DFT results

[r2SCAN+U] Sr3YbMn2O8 in Amm2: number of electrons in occupied 5d states per Yb atom = 1.0, ytterbium 5d band centre (filled states only, Fermi level at zero) = -3.47 eV, number of electrons in occupied 4f states per Yb atom = 13.5, ytterbium 4f band centre (filled states only, Fermi level at zero) = -1.47 eV, number of electrons in occupied 3d states per Mn atom = 4.8, manganese 3d band centre (filled states only, Fermi level at zero) = -4.64 eV
[DFT (r2SCAN)] Li2PbTeO6 in Pnn2: number of electrons in occupied 6s states per Pb atom = 0.9, VBM-referenced center of mass of the occupied Pb 6s partial DOS = -6.97 eV, number of electrons in occupied 6p states per Pb atom = 0.9, VBM-referenced center of mass of the occupied Pb 6p partial DOS = -3.52 eV, number of electrons in occupied 5s states per Te atom = 0.7, VBM-referenced center of mass of the occupied Te 5s partial DOS = -9.23 eV
[DFT (r2SCAN)] Sr2Rh4ZnGa3 in P-4m2: number of electrons in occupied 4d states per Rh atom = 8.6, rhodium 4d band centre (filled states only, Fermi level at zero) = -2.05 eV, number of electrons in occupied 3d states per Zn atom = 10, zinc 3d band centre (filled states only, Fermi level at zero) = -7.04 eV, number of electrons in occupied 4s states per Ga atom = 1.3, gallium 4s band centre (filled states only, Fermi level at zero) = -6.59 eV
[r2SCAN+rVV10] C6H6ClNO2 in P21/c: number of electrons in occupied 2p states per C atom = 2.6, VBM-referenced center of mass of the occupied C 2p partial DOS = -5.44 eV, number of electrons in occupied 1s states per H atom = 0.6, VBM-referenced center of mass of the occupied H 1s partial DOS = -6.15 eV, number of electrons in occupied 2p states per O atom = 4.4, VBM-referenced center of mass of the occupied O 2p partial DOS = -4.05 eV
[DFT (r2SCAN)] LiTa3B8 in P6/mmm: number of electrons in occupied 5d states per Ta atom = 3.9, tantalum 5d band centre (filled states only, Fermi level at zero) = -4.99 eV, number of electrons in occupied 2p states per B atom = 2.5, boron 2p band centre (filled states only, Fermi level at zero) = -5.83 eV
[r2SCAN+rVV10] C22H12Br2N2O2 in Pc: number of electrons in occupied 2p states per N atom = 2.4, VBM-referenced center of mass of the occupied N 2p partial DOS = -5.82 eV, number of electrons in occupied 4p states per Br atom = 5.0, VBM-referenced center of mass of the occupied Br 4p partial DOS = -3.27 eV
[DFT (r2SCAN)] InSiO3 in P-31m: number of electrons in occupied 5s states per In atom = 0.8, VBM-referenced center of mass of the occupied In 5s partial DOS = -4.27 eV, number of electrons in occupied 5p states per In atom = 1.0, VBM-referenced center of mass of the occupied In 5p partial DOS = -2.60 eV, number of electrons in occupied 3p states per Si atom = 0.9, VBM-referenced center of mass of the occupied Si 3p partial DOS = -5.08 eV
[r2SCAN+rVV10] Sc4GeTe4 in C2/m: number of electrons in occupied 3d states per Sc atom = 1.7, scandium 3d band centre (filled states only, Fermi level at zero) = -2.41 eV, number of electrons in occupied 4s states per Ge atom = 1.5, germanium 4s band centre (filled states only, Fermi level at zero) = -8.24 eV, number of electrons in occupied 4p states per Ge atom = 3.5, germanium 4p band centre (filled states only, Fermi level at zero) = -1.78 eV
[DFT (r2SCAN)] V4CrSi3 in I4/mcm: number of electrons in occupied 3d states per V atom = 4.1, vanadium 3d band centre (filled states only, Fermi level at zero) = -1.92 eV, number of electrons in occupied 3d states per Cr atom = 5.2, chromium 3d band centre (filled states only, Fermi level at zero) = -2.36 eV, number of electrons in occupied 3p states per Si atom = 3.0, silicon 3p band centre (filled states only, Fermi level at zero) = -3.89 eV
[DFT (r2SCAN)] Hg2GeO4 in Fddd: number of electrons in occupied 5d states per Hg atom = 9.8, VBM-referenced center of mass of the occupied Hg 5d partial DOS = -4.91 eV, number of electrons in occupied 4s states per Ge atom = 0.5, VBM-referenced center of mass of the occupied Ge 4s partial DOS = -7.04 eV, number of electrons in occupied 4p states per Ge atom = 1.0, VBM-referenced center of mass of the occupied Ge 4p partial DOS = -3.92 eV
[DFT (r2SCAN)] FeIr5Al4 in P4/mmm: number of electrons in occupied 3d states per Fe atom = 6.4, iron 3d band centre (filled states only, Fermi level at zero) = -4.14 eV, number of electrons in occupied 5d states per Ir atom = 8.2, iridium 5d band centre (filled states only, Fermi level at zero) = -3.98 eV, number of electrons in occupied 3p states per Al atom = 2.2, aluminum 3p band centre (filled states only, Fermi level at zero) = -5.55 eV
[r2SCAN+U+rVV10] MnSnF4 in C2: number of electrons in occupied 3d states per Mn atom = 5.1, VBM-referenced center of mass of the occupied Mn 3d partial DOS = -1.76 eV, number of electrons in occupied 5s states per Sn atom = 1.7, VBM-referenced center of mass of the occupied Sn 5s partial DOS = -3.63 eV, number of electrons in occupied 5p states per Sn atom = 0.9, VBM-referenced center of mass of the occupied Sn 5p partial DOS = -3.91 eV